Calculated properties

rev-vdW-DF2 gives GaTe (gallium telluride) in F-43m, #216 a DOS within ~0.2 eV of EF of 0.885 states/eV per atom, a mean Fermi velocity ⟨vF⟩ of 4.105 10⁵ m/s and a total-energy difference E − E_P-6m2 of 305.1 meV atom⁻¹. r²SCAN gives Pb3Si5 in P3m1, #156 a DOS within ~0.2 eV of EF of 0.234 states/eV per atom.